DFT results

1. Nd$_{2}$B$_{6}$O$_{10}$(OH)$_{4}$·H$_{2}$O [#15]: r2SCAN+rVV10 shifted to the HSE06 gap refractive index at 589 nm (along b) 1.66, refractive index at 589 nm (at 39° from c) 1.66, refractive index at 589 nm (at 20° from a) 1.68
2. NbPdZn [#63]: r²SCAN colour CIELAB (L*) 83, colour CIELAB (a*) 1, colour CIELAB (b*) 11, colour CIELAB (C*) 11
3. Rb$_{3}$Sc$_{2}$NpTe$_{6}$ [#12]: HSE06 calculated least direct gap 1.73 eV
4. triclinic KCdGeAs₂ [P1̄, no. 2]: r²SCAN r2SCAN gap without the coupling 1.05 eV
5. NaCuPaSe4 [P21/m]: r²SCAN mean Bader charge (Na) 0.88 e, mean Bader charge (Cu) 0.37 e, mean Bader charge (Pa) 2.13 e, mean Bader charge (Se) -0.85 e
6. Sc$_{6}$Mg$_{2}$Co [#38]: r²SCAN states at the Fermi level 0.86 per eV per atom
7. Ca$_{2}$LaInO [#123]: r²SCAN resistivity times mean free path along worst axis 273 ×10⁻¹⁶ Ω m²
8. W$_{2}$Ni$_{3}$Ir$_{4}$ [#12]: r²SCAN permittivity at 633 nm (ε1) 5.6, permittivity at 633 nm (ε2) 32
9. Co$_{3}$CuGa$_{4}$ [#123]: r²SCAN mean Bader charge (Co) -0.33 e, mean Bader charge (Cu) -0.18 e, mean Bader charge (Ga) 0.29 e
10. CaAuZn$_{2}$Sn [#107]: r²SCAN calculated band gap with spin-orbit coupling 0.00 eV
11. K3Zn2MnF9 [P4/mmm]: r2SCAN+U formation energy -2.91 eV/atom
12. Ca$_{2}$CuF$_{6}$ [#64]: r2SCAN shifted to the HSE06 gap refractive index at long wavelengths 1.46, electronic permittivity 2.13, refractive index at 589 nm 1.47, birefringence at long wavelengths 0.017, birefringence at 589 nm 0.018, Abbe number 100
13. tetragonal LaScMg₂ [P4/mmm, no. 123]: r²SCAN unscreened plasma energy of free electrons 3.16 eV, lowest plasmon 11.02 eV, plasmonic quality −ε1/ε2 at 633 nm 0.54, sunlight absorbed by an opaque piece 38 %, daylight through a 10 nm film 29 %, width of hyperbolic range 0.00 eV
14. Nb$_{3}$Ru [#225]: r²SCAN states at the Fermi level 0.57 per eV per atom
15. C$_{13}$H$_{20}$Br$_{2}$O$_{5}$ [#1]: r2SCAN+rVV10 gap slope with pressure 24.5 meV/GPa, calculated gap slope with log volume -0.27 eV, calculated least direct gap slope with log volume -0.48 eV, hydrostatic bulk modulus 11.2 GPa
16. Sr$_{2}$MgPt$_{3}$Sb$_{4}$ [#115]: r²SCAN mean interband ε2 from 800 to 2500 nm 26
17. Li2CrVO4 [P2/m]: r2SCAN+U quadrupole coupling size (V) 8.51 MHz, highest NQR line (V) 1.65 MHz
18. SrY4Mg5 [P4/mmm]: r²SCAN formation energy -0.09 eV/atom
19. Sr$_{2}$FeO$_{3}$I [#129]: r2SCAN+U+rVV10 formation energy -2.46 eV/atom
20. HfPSe [#71]: r²SCAN reflectance (450 nm) 43 %, reflectance (550 nm) 37 %, reflectance (633 nm) 34 %, reflectance (650 nm) 34 %
21. Cu$_{2}$Au$_{6}$Ga [#136]: r²SCAN plasma frequency 6.48 eV, rms Fermi velocity 9.51 ×10⁵ m/s, resistivity times mean free path 11.6 ×10⁻¹⁶ Ω m², lowest plasma frequency 6.06 eV, highest plasma frequency 7.25 eV, resistivity times mean free path along best axis 9.53 ×10⁻¹⁶ Ω m²
22. MgSc$_{2}$SnO$_{6}$ [#146]: r²SCAN electrons per atom (filled shells, O 2p) 5.1, band centre from the valence band top (filled shells, O 2p) -1.55 eV
23. La$_{2}$Au$_{4}$ZnBi [#164]: r²SCAN field gradient Vzz (La) -0.28 ×10²¹ V/m², field gradient's asymmetry (La) 0.00, quadrupole coupling size (La) 1.38 MHz, highest NQR line (La) 0.296 MHz, field gradient Vzz (Zn) 9.57 ×10²¹ V/m², field gradient's asymmetry (Zn) 0.00
24. Mg$_{4}$TaPd$_{5}$ [#123]: r²SCAN unscreened plasma energy of free electrons 5.34 eV, least unscreened plasma energy over polarisations 5.17 eV, plasmonic quality −ε1/ε2 at 633 nm 0.50, sunlight absorbed by an opaque piece 31 %, daylight through a 10 nm film 32 %, width of hyperbolic range 0.00 eV
25. C$_{17}$H$_{15}$BrN$_{2}$O$_{3}$ [#2]: r2SCAN+rVV10 electrons per atom (filled shells, C 2p) 2.7, band centre from the valence band top (filled shells, C 2p) -4.80 eV, electrons per atom (filled shells, H 1s) 0.7, band centre from the valence band top (filled shells, H 1s) -5.45 eV, electrons per atom (filled shells, O 2p) 4.4, band centre from the valence band top (filled shells, O 2p) -3.67 eV
26. Y$_{3}$CoIn$_{3}$Sn$_{2}$ [#189]: r²SCAN mean Bader basin volume (Y) 17.4 Å³, mean Bader basin volume (Co) 18.8 Å³, mean Bader basin volume (In) 24.9 Å³, mean Bader basin volume (Sn) 34.2 Å³
27. RbSrIrH$_{6}$ [#216]: r²SCAN energy above hull 0.0 meV/atom, cohesive energy 3.23 eV/atom, density 4.96 g/cm³, formation energy with spin-orbit coupling -0.596 eV/atom
28. RbCaZnI$_{5}$ [#15]: r2SCAN+rVV10 formation energy -1.35 eV/atom
29. α-ZnP$_{2}$O$_{6}$ [#15]: r2SCAN shifted to the HSE06 gap refractive index at long wavelengths 1.64, electronic permittivity 2.69, refractive index at 589 nm 1.65, birefringence at long wavelengths 0.037, birefringence at 589 nm 0.038, Abbe number 83; vs expt.: ZnP2O6 (amorphous): refractive index 1.526 (at 546.1 nm)
30. YSc$_{2}$Ga$_{6}$ [#191]: r²SCAN resistivity times mean free path along worst axis 16.7 ×10⁻¹⁶ Ω m²
31. BeMnGa$_{4}$Se$_{8}$ [#81]: r²SCAN nearest neighbours (Be–Se) 2.30 Å, nearest neighbours (Ga–Se) 2.42 Å, nearest neighbours (Mn–Se) 2.50 Å
32. LiVO$_{2}$Cl$_{2}$ [#4]: r2SCAN shifted to the HSE06 gap refractive index at long wavelengths 2.15, electronic permittivity 4.64, refractive index at 589 nm 2.38, birefringence at long wavelengths 0.341, birefringence at 589 nm 0.642, onset of direct absorption at 1 per μm 2.66 eV